Computed values

Task: estimate the MACE-MPA-0 (machine-learned potential) result for MgAl2SnO6 in R3.
Answer: ΔEf -2.7 eV per atom